Simulation summary

r²SCAN run on intermetallic LaAgAl5 (space group No. 123) (remark: metallic, and in good metals electrons carry most of the heat) finished: bulk/shear modulus ratio = 1.61, speed of longitudinal sound waves = 5.40 km/s, transverse speed of sound = 3.15 km/s, average sound velocity = 3.49 km/s, characteristic Debye temperature Θ = 380 K, κ_min = 0.87 W m-1 K-1